According to r2SCAN+rVV10, Cd₂SrSb₂ in P-3m1 has a modulus of rigidity of 21 GPa and an elastic modulus (E) of 54 GPa.

At the HSEsol level, CsGaTe2 in C2/c shows an average volume per atom of 40 Å³/atom.